Calculated properties

Task: estimate the DFT (PBEsol) result for Cs6ZnSnSe6 (Cm) (lattice fixed to that of Cs6ZnSnS6).
Answer: electron effective mass 0.41 electron masses

Q: What does DFT (PBE) give for manganous sulfide (Cmc2_1) (remark: doubtful)?
A: The electron effective mass is 1.31 electron masses.

Task: estimate the DFT (PBEsol) result for MgCdZn2S4 (Amm2) (biaxially strained by +3.6% in the (010) plane, cell otherwise fixed).
Answer: electron effective mass 0.16 electron masses

Q: What does r2SCAN meta-GGA give for Ge2Si3O10 (C2)?
A: The electron effective mass is 0.67 electron masses.